[SCAN+rVV10] Ba3MoO6 (space group C2/m) (remark: doubtful: it includes the strain energy of another functional's geometry): formation energy from the elements = -2.90 eV atom⁻¹
[PBE+U] Ba5Ni2VO10 (space group I4/mmm): atomic volume = 16.1 Å³/atom
[HSE] ZrTi2MoZn2 (space group Cmmm), -3% uniaxial strain along [001]: calculated energy gap = 0.00 eV
[EAM (force field)] ZrW3 (space group Immm) (remark: without LO-TO splitting): highest phonon wavenumber at q = 0 (without LO–TO splitting) = 253 cm^-1